Calculated properties

| Compound | Method | Remark | Hole barrier from the lower sheet into the upper [eV] |
|---|---|---|---|
| 1L-CaFI/1L-HfSeS | r²SCAN+rVV10 with HSE06 band edges | this method failed a lab check: barrier for holes | 0.873 |
| HfS3 on HfSSe | r²SCAN+rVV10 with HSE06 band edges | this method failed a lab check: barrier for holes | 0.378 |
| 1L-ZrSSe/1L-HfS2 | r²SCAN+rVV10 with HSE06 band edges | this method failed a lab check: barrier for holes | -0.553 |
| 1L-MoSi2N4/1L-PtS2 | r²SCAN+rVV10 with HSE06 band edges | this method failed a lab check: barrier for holes | -0.914 |
| 1L-PtTeS/1L-MoSeS | r²SCAN+rVV10 with HSE06 band edges | this method failed a lab check: barrier for holes | 0.129 |
| 1L-Mo0.5W0.5S2/1L-HfSe2 | r²SCAN+rVV10 with HSE06 band edges | this method failed a lab check: barrier for holes | 0.182 |
| 1L-SbI3/1L-BiOBr | r²SCAN+rVV10 with HSE06 band edges | this method failed a lab check: barrier for holes | -1.49 |
| 1L-InSe/1L-MoTeS | r²SCAN+rVV10 with HSE06 band edges | this method failed a lab check: barrier for holes | 0.236 |